According to PBEsol, Pt4Mn3Al (space group Im-3m) (remark: not the ground state) has a computed bandgap energy of 0.00 eV.

According to PBE, SbP5As6 (space group Cm) has a computed bandgap energy of 0.00 eV.

According to GLLB-SC, SiSn (space group P-6m2) has a computed bandgap energy of 0.43 eV.

At the PBE0 level, cubic strontium titanate (space group Pm-3m) (+1.5% biaxial strain in (111), no Poisson relaxation) shows a computed bandgap energy of 3.94 eV. Experiment gives unstrained SrTiO3 (Pm-3m) a band gap of 3.2 eV (298 K).